LAK run on Cl on O's site in a stack of amorphous Al2O3 between Ru(0001) electrodes, 2.0 Å from the electrode's outer plane at interface 1, at a site bonded to 2 Al + 1 Ru, 10.5×10¹³ per cm² (remark: one site in one model; the defect moves or rebonds away from this site; not checked against measurements) finished: E_f(E_F,electrode) relative to molecular Cl2 and molecular O2 = 1.49 eV
B2GP-PLYP-D3(BJ)//ωB97X-D3(BJ) run on process e⁻ + SnH2(OH) → SnH2 + OH⁻ (dissociative attachment, gas phase) (remark: not checked against measurements) finished: E_th (thermochemical, 0 K) = 0.97 eV
HSE06 on r²SCAN geometries run on non-crystalline InGaZnO4, O atom (bonded to 1 In, 1 Ga and 2 Zn; 3.08 Å from the defect) at interstitial H (charge +1; as a hydroxyl; nearest metals Zn at 2.3 Å, Ga at 2.5 Å, Zn at 2.6 Å, Ga at 2.7 Å and Zn at 3.4 Å) (remark: such values missed their lab check; a learned potential made the glass) finished: ¹⁷O NMR quadrupolar coupling parameter C_Q = -3.04 MHz
DFT (PBEsol) run on CuAl2 (I4/mcm, no. 140), Cr replacing Al (remark: not checked against measurements) finished: ΔE_f relative to the most stable Cr site (Cu-rich limit set by E_f = 0 for a native defect) = 0.00 eV, ΔE_f relative to the most stable Cr site (Al-rich limit set by E_f = 0 for a native defect) = 0.84 eV, ΔE_f relative to the most stable Cr site (midpoint chemical potentials) = 0.17 eV
HSE06 on r²SCAN geometries run on amorphous gallium zinc oxide with an atomic Ga:Zn ratio of 1:1, O atom (bonded to 1 Ga and 2 Zn; 2.97 Å from the defect) (the higher in coupling of 2 such) at an O vacancy holding one H (charge +1; as H on metal; the missing O was bonded to 2 Ga and 2 Zn; nearest metals Zn at 1.8 Å, Zn at 2.0 Å, Ga at 2.5 Å, Zn at 3.0 Å and Ga at 3.0 Å) (remark: such values missed their lab check; a learned potential made the glass) finished: ¹⁷O NMR quadrupolar coupling parameter C_Q = 5.76 MHz
rev-vdW-DF2//r²SCAN+rVV10 run on α-cristobalite SiO2(101) with single silanols (one OH per surface Si) at 4.9 per nm², reaction O-Hf(NEtMe)3* + H2Se → O-Hf(NEtMe)2(SeH)* + HNEtMe (co-reactant's ligand exchange; following O-H* + Hf(NEtMe)4 → O-Hf(NEtMe)3* + HNEtMe; the grafted Hf is bonded to one O and one OH of the surface), 1.63 nm² surface cell (remark: not checked against measurements) finished: adsorption energy prior to reaction, negative for binding = -0.42 eV, reaction energy from separated reactants to separated products, best site found = -0.53 eV
LC-ωPBE-D3(BJ)/SMD//B3LYP-D4 run on Si-Cl cleavage by OH⁻(aq) in SiCl(OH)2-Cl, 3 additional explicit H₂O, etchant at 1 mol L⁻¹, alternative pathway (associative) rather than the lowest found (remark: this method missed its lab check) finished: Δ‡G at 25 °C (greatest increase from the reactants or any preceding local minimum) = 54.9 kJ/mol
RPBE//rev-vdW-DF2 run on reaction H2* + Br* → HBr* + H* on Si-terminated TiSi(210) (axes b < c < a) (remark: not checked against measurements) finished: reaction energy with each species adsorbed separately = 1.17 eV
harmonic transition-state theory on optB88-vdW//rev-vdW-DF2 run on surface reaction IrI2* → IrI* + I* on the Si-terminated IrSi(011) surface (axes b < a < c) (remark: the same calculation in rev-vdW-DF2 missed its lab check on barriers) finished: log₁₀ of the forward rate constant k_f (s⁻¹) at 200 °C = 9.7, log₁₀ of the forward rate constant k_f (s⁻¹) at 300 °C = 10.1, log₁₀ of the forward rate constant k_f (s⁻¹) at 400 °C = 10.4, log10 of the site-normalized backward rate constant in s⁻¹ at unit coverages, 300 °C = 10.8
DFT (r2SCAN) run on Si (Fd-3m), in shear on (110) along [1-10], other stresses relaxed (remark: this method missed its lab check) finished: theoretical shear strength at the first true-stress peak = 10.5 GPa, theoretical strength as a fraction of the shear modulus (τ_th/μ) = 0.197
rev-vdW-DF2 run on surface reaction CH3NC(CH3)(O)NCH3(ads) → Me-amd(ads) + O(ads) on Ir(111), Me-amd: N,N'-dimethylacetamidinate (remark: not checked against measurements) finished: reaction energy with each species adsorbed separately = -0.91 eV
PBE0-D3(BJ)//ωB97X-D3(BJ) run on the gas-phase dissociative ionization e⁻ + GeMe3(NEtMe) → GeMe2(NEtMe) + CH3⁺ + 2 e⁻ (remark: not checked against measurements) finished: E_th (thermochemical, 0 K) = 13.15 eV